Calculated properties

Crystal; System; Theory; Remark; ΔEB(O 1s, initial state) with respect to the pristine-film O average [eV]; Initial-state O 1s core-level binding energy shift relative to the same atom in the defect-free structure [eV]
low-density a-InGaZnO4 (ρ = 4.75 g/cm³); "O atom (bonded to 2 In and 1 Ga; 3.62 Å from the defect) at interstitial H (charge +1; as a hydroxyl; nearest metals Zn at 2.6 Å, In at 2.6 Å, In at 2.7 Å, Ga at 3.3 Å and Ga at 3.6 Å)"; r2SCAN; "not checked against measurements; a learned potential made the glass; includes a lasting rearrangement of the glass; without the cell's charged background, about 0.2 eV higher per unit of positive charge; with the core hole its sign may differ"; -0.04; 0.10